{"compound": "TeP2O6F2", "space_group": "P-3", "method": "SevenNet-0+D3(BJ) (machine-learned potential)", "ΔH_f [eV per atom]": -1.98}
{"compound": "BaNiSn2", "space_group": "R-3m", "method": "GGA-PBEsol", "ΔH_f [eV per atom]": -0.51}
{"compound": "Zr5Te2S2", "space_group": "C2/m", "method": "SCAN+rVV10", "remark": "doubtful: it includes the strain energy of another functional's geometry", "ΔH_f [eV per atom]": -1.23}
{"compound": "Mg5S4Se", "space_group": "I4/mmm", "method": "rSCAN", "remark": "doubtful: it includes the strain energy of another functional's geometry", "ΔH_f [eV per atom]": -1.63}
{"compound": "TaNb2C3", "space_group": "P4/nmm", "method": "PET-OMAD-S (machine-learned potential)", "ΔH_f [eV per atom]": -0.65}
{"compound": "SnGe2SiSe7S", "space_group": "P1", "method": "WC", "remark": "doubtful: it includes the strain energy of another functional's geometry", "ΔH_f [eV per atom]": -0.29}
{"compound": "Sc2CuAg3Al6", "space_group": "P-6m2", "method": "GGA-PBEsol", "ΔH_f [eV per atom]": -0.26}
{"compound": "Zn2WMoN4", "space_group": "P-6m2", "method": "PET-OMat-S (machine-learned potential)", "ΔH_f [eV per atom]": -0.30}